DFT-PBEsol gives polar orthorhombic (Pca21) Hf0.25Zr0.75O2 with La on 6.25% of the cation sites and compensating vacancies on 1.56% of the O sites (zero stress, one Zr23Hf7La2O63 special quasirandom structure (SQS)) (remark: not checked against measurements) a K_VRH of 195 GPa and an arithmetic mean of the Voigt and Reuss shear moduli of 94 GPa.
r2SCAN+rVV10 gives the reaction PH2C(CH3)3(g) → PHC(CH3)3* + H* (dissociative adsorption; PHC(CH3)3 goes to the Ga atom and H to the As atom) at two bonded surface atoms (bare Ga and bare As) on clean GaAs(110) surface (A = 1.35 nm² per surface cell) (remark: this method missed its lab check on barriers) a surface reaction barrier from the adsorbed reactant, E_act of 1.48 eV, a ΔETS with reactants at infinite separation as reference of 0.25 eV and a backward reaction barrier of 0.87 eV.
LAK on r2SCAN geometries gives a Zn atom (neighbours O at 1.91, 1.93 and 1.98 Å; H at 1.80 Å; nearest metal Zn at 2.75 Å; 1.8 Å from the defect) at an O vacancy holding two H (charge +2; as one H on metal and a hydroxyl; the missing O was bonded to 4 Zn; nearest metals Zn at 1.7 Å, Zn at 2.0 Å, Zn at 2.2 Å, Zn at 2.6 Å and In at 3.1 Å) in amorphous indium zinc oxide with an atomic In:Zn ratio of 1:5 (remark: such values missed their lab check; a learned potential made the glass; includes a lasting rearrangement of the glass) a ⁶⁷Zn quadrupolar coupling constant C_Q of 22.8 MHz and an EFG asymmetry parameter η of 0.17.
HSE06 on r2SCAN+rVV10 geometries predicts that sphalerite-type ZnO with S on 8.33% of the anion positions (no external stress, supercell composition Zn48O44S4) (remark: this method missed its lab check) has a theoretical energy band gap (counting any defect levels) of 2.2 eV.
DFT-r2SCAN predicts that tungsten at the strontium position in Aurivillius-phase strontium bismuth tantalum oxide (Cmc2_1, No. 36) (remark: the spin is unsure) has an unpaired electron count at charge +4 of 0.0, an unpaired electron count at charge +3 of 1, an unpaired electron count at charge +2 of 2, an unpaired electron count at charge +1 of 1, an unpaired electron count at charge 0 of 0.0 and a local magnetic moment on the W atom in charge state +3, within its PAW sphere of 0.87 μ_B.
PBEsol on HSE06 geometries gives F on N's site next to Mn on Ga's site in wurtzite GaN (P63mc) (charge -1, spin 5/2, about C1 symmetry, nucleus: F with 2 Ga at 1.88 to 2.13 Å and 1 Mn at 2.09 Å, part of the defect, 2.09 Å from the atom with the most spin) (remark: in a test radical the isotropic part was over 25% off the all-electron value) an isotropic ¹⁹F hyperfine coupling constant of 91.7 MHz and an axial component b of the fluorine-19 hyperfine interaction (A∥ = a_iso + 2b) of 9.42 MHz.
RPBE ΔSCF on r2SCAN+rVV10 geometries predicts that an N atom (bonded to 2 C and Hf; one of 2 alike) of intact adsorbed Hf(NMe2)4 on clean (111) surface of palladium (at a coverage of 0.95/nm²) (remark: its lab check passed, but had no case like this) has a N 1s binding energy (referenced to the Fermi level, calibrated to one measured line) of 397.53 eV.
DFT-r2SCAN predicts that a regular As-As bond with added O near the interface of Al2O3 on As-terminated In0.5Ga0.5As(001) (1.2 Å into the In0.5Ga0.5As from interface 1, the upper As-terminated (001) face of In0.5Ga0.5As against Al2O3) (remark: one site in one model; shallow levels aren't counted; the passivant doesn't stay bonded at the defect; the defect moves or rebonds away from this site) has a stable charge state q for EF anywhere in the In0.5Ga0.5As band gap of -2 e.
r2SCAN on HSE06 geometries predicts that a pair made of interstitial lithium and aluminum at the hafnium position in monoclinic hafnium(IV) oxide (charge +1, spin 1/2, about C1 symmetry, nucleus: O with 1 Al at 1.90 Å, 1 Li at 2.08 Å and 2 Hf at 2.08 to 2.17 Å, 2.63 Å from the atom with the most spin) has a nuclear quadrupole coupling constant of ¹⁷O of 1.25 MHz and a net spin within the atom's Voronoi cell of 0.020 electrons.
RPBE ΔSCF on r2SCAN+rVV10 geometries predicts that a Cl atom (in Cl2OW; bonded to W, and to Rh of the surface) of reacted WOCl4 (split into Cl2OW (on Rh) and 2 × Cl (on Rh)) on bare Rh(111) (coverage 1.01 per nm²) (remark: its lab check passed, but had no case like this; other products may be lower) has a Cl 2p3/2 binding energy (referenced to the Fermi level, calibrated to one measured line) of 198.85 eV.
harmonic transition-state theory on optB88-vdW//rev-vdW-DF2 gives the reaction HCOOH* → COOH* + H* on Ir(211) precovered with 1.6 (MeCp) per nm² (1.82 nm² cell) (remark: the same calculation in rev-vdW-DF2 missed its lab check on clean surfaces' barriers; any barrier to entering the layer is left out) a log10(sr) at 300 °C, with sr the reactive sticking coefficient without blocking by the layer of 0.0.
PBE0-D3(BJ)//ωB97X-D3(BJ) gives the gas-phase dissociative electron attachment e⁻ + Ti(OtBu)4 → Ti(OtBu)3 + OtBu⁻ (remark: not checked against measurements) a thermochemical onset at 0 K of 2.41 eV.